[WC] LaPt4Al3 (C2/m): density of states within about 0.4 eV of the Fermi level = 0.302 states/eV per atom
[DFT (PBEsol)] Fe2CoNi (P-6m2), neutral Ni vacancy, 36-atom cell: mean outward shift of the defect site's first shell of neighbours = -0.032 Å, largest shift of a host atom = 0.056 Å
[DFT (PBEsol)] enargite Cu3AsS4, Fe(Cu) (site 1 of 2), on 1 of 12 sublattice sites (remark: doubtful: the moment doesn't fit the electron count, so bands are partly filled on this k-mesh): density of states within about 0.4 eV of the Fermi level = 0.336 states/eV per atom, spin polarisation near the Fermi level = -4.06 %, net spin moment of the cell = 2.816 μB, largest spin moment on one atom = 2.505 μB
[r2SCAN meta-GGA] (100) V5Pd surface (C2/m), thickness t = 13.3 Å: work function = 4.0 eV